Computed values

Crystal & Space group & System & Theory & Remark & Result \\
\hline
Pt4NiAg & P4/mmm & - & PBEsol+DMFT & - & largest lasting magnetic moment of any d shell in the paramagnetic regime 0.367 μ_B; largest equal-time local magnetic moment of any d shell 1.073 μ_B; quasiparticle mass enhancement 1/Z 1.290 \\
hexagonal SrNi₃Si₂ & P6₃/mmc & neutral Si-site vacancy (V_Si), 36 atoms/cell & PBEsol+DMFT & - & largest lasting magnetic moment of any d shell in the paramagnetic regime 0.077 μ_B; largest equal-time local magnetic moment of any d shell 1.012 μ_B \\
tetragonal MoPt₂Cu & P4/mmm & - & PBEsol+DMFT & - & largest lasting magnetic moment of any d shell in the paramagnetic regime 0.171 μ_B; largest equal-time local magnetic moment of any d shell 1.780 μ_B; quasiparticle mass enhancement 1/Z 1.078 \\
tetragonal MnFe₂PdNi₂ & P4/mmm & - & PBEsol+DMFT & - & largest lasting magnetic moment of any d shell in the paramagnetic regime 3.474 μ_B; largest equal-time local magnetic moment of any d shell 3.640 μ_B \\
(001) tetragonal PdTeI surface & P4₂/mmc & d_slab = 5.6 Å & PBEsol+DMFT & - & largest lasting magnetic moment of any d shell in the paramagnetic regime 0.052 μ_B; largest equal-time local magnetic moment of any d shell 0.764 μ_B; quasiparticle mass enhancement 1/Z 1.020 \\
hexagonal W₃VSe₈ & P6̄m2 & Sb incorporated on the Se sublattice (Sb_Se) (site 3 of 4), 1-in-24 replacement & PBEsol+DMFT & - & largest lasting magnetic moment of any d shell in the paramagnetic regime 0.619 μ_B; largest equal-time local magnetic moment of any d shell 1.905 μ_B \\
tetragonal Ni₈Au & I4/mmm & neutral Ni-site vacancy (V_Ni) (next to 2 Au and 10 Ni), 27 atoms/cell & PBEsol+DMFT & - & largest lasting magnetic moment of any d shell in the paramagnetic regime 0.543 μ_B; largest equal-time local magnetic moment of any d shell 1.046 μ_B \\
orthorhombic MnFe₃Co₃ & Fmm2 & - & PBEsol+DMFT & - & largest lasting magnetic moment of any d shell in the paramagnetic regime 1.983 μ_B; largest equal-time local magnetic moment of any d shell 2.621 μ_B \\
Ag2MnSiS4 & I-42m & - & PBEsol+DMFT & - & largest lasting magnetic moment of any d shell in the paramagnetic regime 4.803 μ_B; largest equal-time local magnetic moment of any d shell 4.824 μ_B \\
hexagonal BaMnCO₃F₂ & P6₃/m & Cl incorporated on the O sublattice (Cl_O), 1-in-18 replacement & PBEsol+DMFT & - & largest lasting magnetic moment of any d shell in the paramagnetic regime 4.889 μ_B; largest equal-time local magnetic moment of any d shell 4.899 μ_B \\
tetragonal FeCu₄S₄ & I4̄2m & - & PBEsol+DMFT & - & largest lasting magnetic moment of any d shell in the paramagnetic regime 2.817 μ_B; largest equal-time local magnetic moment of any d shell 3.019 μ_B \\
Mn3FeAu8Zn4 & Pm-3m & - & PBEsol+DMFT & - & largest lasting magnetic moment of any d shell in the paramagnetic regime 3.656 μ_B; largest equal-time local magnetic moment of any d shell 3.759 μ_B \\
ilmenite NiTiO₃ & - & Cd incorporated on the Ni sublattice (Cd_Ni), 1-in-8 replacement & PBEsol+DMFT & not the ground state & largest lasting magnetic moment of any d shell in the paramagnetic regime 1.864 μ_B; largest equal-time local magnetic moment of any d shell 1.905 μ_B \\
monoclinic Mn₂FeGaC & P2/m & - & PBEsol+DMFT & - & largest lasting magnetic moment of any d shell in the paramagnetic regime 2.517 μ_B; largest equal-time local magnetic moment of any d shell 2.975 μ_B \\
orthorhombic VAu₆Cu & Pmmm & - & PBEsol+DMFT & - & largest lasting magnetic moment of any d shell in the paramagnetic regime 3.221 μ_B; largest equal-time local magnetic moment of any d shell 3.404 μ_B \\
YNbSn & P4/nmm & - & PBEsol+DMFT & - & largest lasting magnetic moment of any d shell in the paramagnetic regime 0.123 μ_B; largest equal-time local magnetic moment of any d shell 1.752 μ_B; quasiparticle mass enhancement 1/Z 1.050 \\